First-principles data

crystal  symmetry  case  method  calculated E_gap [eV]
monoclinic C10H6B2F4N4  C2/m  under an applied pressure of 2 GPa  HSE06+D3(BJ)  4.86
tetragonal Ti2NbCu12  I4/m  under an applied pressure of 10 GPa  DFT-PBEsol  0.00
W3MoCu2Al10  P4/mmm  +1% biaxial strain in the (001) plane, other dimensions held  hybrid DFT (HSE06)  0.00
InBiSi2O7  C2  -  vdW-DF3-opt1  3.33